Simulation summary

| Formula | Symmetry | System | Functional | Remark | Result |
|---|---|---|---|---|---|
| NaO4Cl | I-42m, tetragonal | - | PBEsol | doubtful | lowest optical phonon at the zone centre (negative if imaginary) 116.0 cm⁻¹ |
| NbPtMo2S8 | P-6m2 | - | rVV10 | - | lowest optical phonon at the zone centre (negative if imaginary) 15.72 cm⁻¹ |
| KLi2SbS4 | I-42m | +1.5% shear strain between [110] and [001] | PBEsol | - | lowest optical phonon at the zone centre (negative if imaginary) 82.16 cm⁻¹; mean electronic relative permittivity 4.721; long-wavelength refractive index (mean over directions) 2.173 |
| TiPtCu | P-6m2 | - | HSE06 | - | lowest optical phonon at the zone centre (negative if imaginary) -35.10 cm⁻¹ |
| strontium peroxide | Cmcm, orthorhombic | uniaxially strained by -1% along [100] | GAM | - | lowest optical phonon at the zone centre (negative if imaginary) 74.70 cm⁻¹; mean electronic relative permittivity 2.779; long-wavelength refractive index (mean over directions) 1.667 |
| ordered CdS0.75Te0.25 | Cm, monoclinic | - | LDA | - | lowest optical phonon at the zone centre (negative if imaginary) 28.59 cm⁻¹ |
| IrSiSe | P21/c | - | r²SCAN | - | lowest optical phonon at the zone centre (negative if imaginary) 108.6 cm⁻¹; mean lattice thermal conductivity at 300 K 24.60 W/(m K); mean lattice thermal conductivity at 300 K with a single isotope of each element 25.22 W/(m K) |
| silicon carbide | Cmmm, orthorhombic | at a pressure of 6 GPa | LDA | - | lowest optical phonon at the zone centre (negative if imaginary) 222.2 cm⁻¹ |
| Lu2ZrIn | P4/mmm | on the lattice of Sc2ZrIn | HSE06 | - | lowest optical phonon at the zone centre (negative if imaginary) 92.52 cm⁻¹ |
| MgHg5ZnTe7 | R3m, rhombohedral | - | MACE-MPA-0 (machine-learned potential) | - | lowest optical phonon at the zone centre (negative if imaginary) 14.15 cm⁻¹ |
| aluminum niobate | F-43m, cubic | at a pressure of 4 GPa | PBEsol | - | lowest optical phonon at the zone centre (negative if imaginary) -104.5 cm⁻¹; mean electronic relative permittivity 2.314; long-wavelength refractive index (mean over directions) 1.521; birefringence (extraordinary less ordinary index) 0.000 |
| CdCu | P-6m2, hexagonal | - | PBEsol | - | lowest optical phonon at the zone centre (negative if imaginary) 101.8 cm⁻¹ |
| Li2BiSbO4 | P2/m, monoclinic | - | r²SCAN | - | lowest optical phonon at the zone centre (negative if imaginary) -314.0 cm⁻¹; mean electronic relative permittivity 5.968; long-wavelength refractive index (mean over directions) 2.443 |
| MnPtNi4 | Cmmm, orthorhombic | uniaxially strained by -1.5% along [100] | r²SCAN | - | lowest optical phonon at the zone centre (negative if imaginary) 131.5 cm⁻¹ |
| HgScAu2Si2 | P-6m2, hexagonal | (0001) in-plane biaxial strain of +1.5% | PBEsol | - | lowest optical phonon at the zone centre (negative if imaginary) 66.72 cm⁻¹ |
| YAu2Ge2 | I4/mmm, tetragonal | at a pressure of 3 GPa | PBEsol | - | lowest optical phonon at the zone centre (negative if imaginary) 30.04 cm⁻¹ |